Computed values

formula  symmetry  case  theory  remark  result
cubic PdAlSn  F-43m, No. 216  -  rev-vdW-DF2  -  D(E) averaged from about 0.2 eV below to about 0.2 eV above E_F 0.341 states/eV per atom; average Fermi velocity 9.801 10⁵ m/s; Voigt–Reuss–Hill shear modulus 29.53 GPa; Hill Young's modulus E_H 80.29 GPa; C11 129.8 GPa; C12 78.16 GPa
monoclinic Sb3AsS2Se4  Cm, No. 8  -  HSE06+D3(BJ)  -  theoretical band gap 0.42 eV
tetragonal CaLu2SbN  P4/mmm, No. 123  -  DFT-PBEsol  -  C33 116.9 GPa; C44 41.70 GPa; isotropically averaged Drude plasma energy 4.976 eV; ħω_p,ab 4.770 eV; Drude plasma energy ħω_p along the c axis 5.366 eV; product of resistivity and electron mean free path, averaged over directions 10.65 10⁻¹⁶ Ω m²
monoclinic Cu2CdSiSeTe3  Cm, No. 8  uniaxial strain ∥ [100]: -3%, transverse dimensions constant  GW (G0W0 from HSE06)  -  theoretical band gap 1.34 eV
tetragonal Si3C  P-4m2, No. 115  +1.6% equibiaxial strain in (001), other strain components zero  DFT-HSE06  -  D(E) averaged from about 0.2 eV below to about 0.2 eV above E_F 0.046 states/eV per atom
orthorhombic Ba2Tl2O5  Ima2, No. 46  -1.2% equibiaxial strain in (001)  PET-MAD-S 1.6 (machine-learned potential)  -  elastic strain energy 2.254 meV per atom; direction-averaged in-plane stress σ_ip (positive for tension) -1.658 GPa
wurtzite-stannite Cu2CdSiSe4  -  uniaxial strain ∥ [100]: +2%, transverse dimensions constant  DFT-HSE06  without LO-TO splitting  highest-frequency Γ mode without LO–TO splitting 420 cm⁻¹
triclinic SrCuAgPbSSe3  P1, No. 1  -  DFT-PBEsol  -  formation energy -0.58 eV per atom
rhombohedral AgNa2BiBr6  R3, No. 146  -  PET-MAD-S 1.6 (machine-learned potential)  -  average volume per atom 30.6 Å³ per atom
Cu2CdPbS2Se2  C2  +2.4% shear strain between [010] and [100]  DFT-r2SCAN  -  mean nearest-neighbour distance 2.396 Å; smallest first-neighbour distance of selenium 2.440 Å; largest Se–ligand distance in the first coordination shell 2.707 Å
Th2N2Se  P-3m1  +2% uniaxial strain along [1-100]  DFT-r2SCAN  -  theoretical lowest direct band-gap energy E_dir 1.881 eV
hexagonal Mg5Cu  P-62m, No. 189  -  LAK  -  D(E) averaged from about 0.2 eV below to about 0.2 eV above E_F 0.256 states/eV per atom
monoclinic HgSc2Se2Te2  C2, No. 5  +3% equibiaxial strain in (001)  DFT-PBEsol  -  average volume per atom 32.7 Å³ per atom
rhombohedral Sr2RuGa  R3m, No. 160  -  PET-OMAD-S (machine-learned potential)  without LO-TO splitting  highest-frequency Γ mode without LO–TO splitting 253 cm⁻¹
Rh2In3  P-3m1  -  SCAN  -  D(E) averaged from about 0.2 eV below to about 0.2 eV above E_F 0.623 states/eV per atom
orthorhombic InSbTe3  Cmc2_1, No. 36  -  r2SCAN+D3(BJ)-ATM  -  average volume per atom 32.8 Å³ per atom
monoclinic La2InSbTe6  Cm, No. 8  -  r2SCAN+D3(BJ)-ATM  -  average volume per atom 37.2 Å³ per atom
trigonal ordered Hf0.5Zr0.5S0.75Se1.25  P3m1, No. 156  -  TASK  -  electron band mass 0.57 m_0
monoclinic V2Ga3  C2/m, No. 12  in the unit cell of V2Al3  DFT-r2SCAN  -  D(E) averaged from about 0.2 eV below to about 0.2 eV above E_F 0.365 states/eV per atom
SrCaNiGa  R3m  -  DFT-PBEsol  -  formation energy -0.30 eV per atom
Ag2ScF5  Immm  at 6 GPa  DFT-r2SCAN  -  average volume per atom 13.2 Å³ per atom
rhombohedral Ti3Mo3AgCu  R3, No. 146  -  N12  -  formation energy 0.11 eV per atom
rhombohedral ordered Sn0.2Si0.3Ge0.5  R3m, No. 160  -  DFT-PBEsol  -  lowest optical-branch frequency at the BZ center (negative for an imaginary mode) 36.28 cm⁻¹
tetragonal ordered Ti3Ni2In0.5Ga0.5  I4/mmm, No. 139  -  DFT-HSE06  -  D(E) averaged from about 0.4 eV below to about 0.4 eV above E_F 0.634 states/eV per atom